DFT results

Within r2SCAN, an O vacancy with 2 N in place of 2 O beside it near the interface of monoclinic HfO2(001) on amorphous SiO2 (0.7 Å into the monoclinic HfO2 from interface 1) (remark: one site in one model; not checked against measurements) is found to have a passivation reaction energy (negative if exothermic) exchanging atoms with N2 molecules and O2 molecules (Fermi level at mid-gap of monoclinic HfO2) of 7.19 eV. a V_O complex with 2 N replacing 2 neighboring O, near the a-SiO2/a-InGaZnO4 interface (0.7 Å into the amorphous InGaZnO4 from interface 2) was studied in HSE06 (remark: one site in one model; a lower structure may be missing; its depth differs with its charge; not checked against measurements), where its passivation reaction energy (negative if exothermic) exchanging atoms with N2 molecules and O2 molecules (Fermi level at mid-gap of amorphous InGaZnO4) equals 9.55 eV. Within HSE06, an O vacancy with 2 N in place of 2 O beside it near the interface of Al2O3 on Si(001) (0.2 Å into the amorphous Al2O3 from interface 1, the upper (001) face of Si against Al2O3) (remark: one site in one model; includes a wider rearrangement of the stack; not checked against measurements) is found to have a passivation reaction energy (negative if exothermic) exchanging atoms with N2 molecules and O2 molecules (Fermi level at mid-gap of Si) of 7.84 eV.